| Compound | Symmetry | Functional | Remark | Computed band-gap energy [eV] |
|---|---|---|---|---|
| IrRh2V | P4/mmm, No. 123 | HSEsol | - | 0.00 |
| VSe | P63/mmc, No. 194 | TPSS | not the ground state | 0.00 |